DFT results

## C6H4N2Se (P21/c), at 6 GPa
SOGGA11 results
remark: doubtful
hole effective mass (harmonic mean over directions): 4.013 m0

## YAuSnS₃ (Cmcm)
r2SCAN results
hole effective mass (harmonic mean over directions): 0.354 m0

## MgTiO₃ (magnesium titanate) (P4mm)
WC results
remark: doubtful
hole effective mass (harmonic mean over directions): 1.395 m0

## AgBiSiSe4 (I-4)
PBEsol results
hole effective mass (harmonic mean over directions): 0.414 m0

## SnGe2SiO8 (Cmmm), -0.8% uniaxial strain along [010]
PBEsol results
hole effective mass (harmonic mean over directions): 1.363 m0
E_strained − E_unstrained: 0.966 meV per atom
axial stress under uniaxial loading (tensile positive): -3.500 GPa

## C13H10N4O5 (C2)
HLE16 results
remark: doubtful
hole effective mass (harmonic mean over directions): 5.604 m0

## C₁₆H₈O₃ (P2₁2₁2₁)
rVV10 results
remark: doubtful
hole effective mass (harmonic mean over directions): 6.165 m0

## LuAgMo₂O₈ (P-3m1), under an applied pressure of 15 GPa
r2SCAN+SOC results
hole effective mass (harmonic mean over directions): 3.163 m0

## InAlPAs (P3m1)
PBEsol results
hole effective mass (harmonic mean over directions): 0.179 m0

## HfSn2S6 (C2/m)
rev-vdW-DF2 results
hole effective mass (harmonic mean over directions): 0.555 m0

## Cs₂SnCl₃Br (I4mm)
EV93 results
hole effective mass (harmonic mean over directions): 0.253 m0

## Ca2MgS3 (P-3m1)
r2SCAN results
hole effective mass (harmonic mean over directions): 0.564 m0
G_VRH: 43.48 GPa
modulus of elasticity (Hill average): 107.2 GPa
C11: 120.5 GPa
C12: 39.62 GPa